{"formula": "Ir(CH3COCHCOCH3)3 adsorbed on the (211) face of iridium", "case": "acac: acetylacetonate", "xc": "rev-vdW-DF2", "shortest bond from adsorbate C to surface Ir [Å]": 2.15, "shortest bond from adsorbate O to surface Ir [Å]": 2.08, "longest C-C bond length within the adsorbate [Å]": 1.50, "longest Ir-O bond length within the adsorbate [Å]": 2.04, "longest C-O bond length within the adsorbate [Å]": 1.41}